Calculated properties

Calculations on a substitutional silicon impurity in Ge-IV (1 in every 32 substituted) with DFT (PBE) yield a density of states within about 0.4 eV of the Fermi level of 0.211 states/eV per atom.
Calculations on Al2AsP in P-4m2 with PBE0 (remark: doubtful: it includes the strain energy of another functional's geometry) yield an energy of mixing from AlAs and AlP in the F-43m structure of 8.918 meV/atom.
With SevenNet-l3i5 (machine-learned potential), we obtain for the (11-20) facet of rhombohedral RhCo4Ni2 in R3m (3.8 Å thin film) a surface energy of 2.28 J/m².
With DFT (PBEsol), we obtain for a neutral ruthenium monovacancy (site 1 of 2) in orthorhombic TiRu2NbO8 in Cmm2 (24-atom cell, chemical potentials of the pure elements) a defect formation energy of 3.55 eV.
With WC, we obtain for the (10-10) surface of 6H-ZnS in P63mc (10.9 Å film) an ionization potential of 5.12 eV. Experiment gives ZnS (phase not stated) an ionisation energy of 7.5 eV.
With PBE+D3, we obtain for tetragonal Na2AgCuI4 in P-42m a hole mass (harmonic mean over directions) of 1.141 m_e, a shear modulus (Hill average) of 3.05 GPa and a Young's modulus (Hill average) of 8.72 GPa.
Calculations on frohbergite (FeTe2) with DFT (PBEsol) yield a density of states within about 0.4 eV of the Fermi level of 0.280 states/eV per atom.
Calculations on a neutral titanium monovacancy in orthorhombic HfTiSi4 in Amm2 (30-atom host supercell) with DFT (PBEsol) yield a density of states within about 0.4 eV of the Fermi level of 0.247 states/eV per atom.
Calculations on a slab model of the (100) surface of HfSi (roughly 14 Å in thickness, outermost Hf sites occupied by Ti) with DFT (PBEsol) yield a mean distance to the nearest neighbour of 2.535 Å, a height between the outermost atoms of 11.67 Å and a distance from a replaced site to the nearest atom of the rest of the film of 2.486 Å.
Calculations on trigonal GeSi2 in P-3m1 with DFT (PBE) yield a lattice constant a of 3.940 Å and a lattice constant c of 9.614 Å.
With WC, we obtain for a neutral aluminum monovacancy (site 2 of 2) in monoclinic GaAl2BAs4 in Cm (32-atom host supercell) (remark: doubtful) a net spin moment of the cell of 0.908 μB.
With PET-OMat-S+D3(BJ) (machine-learned potential), we obtain for the (110) surface of 3C-SiC in F-43m (9.3 Å film, hydrogen-capped) a surface energy relative to the bulk and H2 molecules of 0.112 J/m².
Calculations on ScCuTe2 in P3m1 with DFT (PBE) (remark: doubtful: the gap is so narrow that the bands may be inverted) yield a mean electron mass of 0.59 electron masses.
With DFT (PBE), we obtain for the (001) facet of orthorhombic W2MoSi6 in C222 (6.6 Å thin film) (remark: doubtful: it includes the strain energy of another functional's geometry) a surface energy of 2.11 J/m².
Calculations on the (110) facet of tetragonal CrTi3ZrN5 in I4mm (8.6 Å thin film) with DFT (PBEsol) yield a mean distance to the nearest neighbour of 2.018 Å, a distance between the film's outermost nuclei of 6.735 Å and a shortest distance between two atoms of 1.922 Å.
Calculations on trigonal HfTe2 in P-3m1 with PET-OMAD-S (machine-learned potential) (remark: doubtful: it includes the strain energy of another functional's geometry) yield an energy of formation of -0.83 eV per atom.